First-principles data

AlGa3Sb4 (P-43m), at 4 GPa
functional: r2SCAN meta-GGA
mean phonon thermal conductivity κph at a temperature of 300 K: 38.79 W m⁻¹ K⁻¹
mean phonon thermal conductivity κph at room temperature, excluding phonon-isotope scattering: 40.04 W m⁻¹ K⁻¹

Zn2MgO3 (I-4m2)
functional: PET-MAD-S 1.6 (machine-learned potential)
mean phonon thermal conductivity κph at a temperature of 300 K: 35.24 W m⁻¹ K⁻¹
phonon thermal conductivity perpendicular to the c-axis at room temperature: 39.13 W m⁻¹ K⁻¹
mean phonon thermal conductivity κph at room temperature, excluding phonon-isotope scattering: 38.32 W m⁻¹ K⁻¹